Compound, System, Theory, Remark, Zinc-67 quadrupolar coupling C_Q [MHz]
amorphous In-Ga-Zn-O (In:Ga:Zn = 2:1:3), "Zn atom (bonded to 5 O; 3.49 Å from the defect) at interstitial H (charge -1; as H on metal; nearest metals Ga at 1.6 Å, Ga at 2.0 Å, Zn at 2.6 Å, Zn at 3.1 Å and In at 3.3 Å)", HSE06 on r2SCAN geometries, "such values missed their lab check; a learned potential made the glass; usually not the lowest form at this charge; the sign means little, as η is near 1", -15.5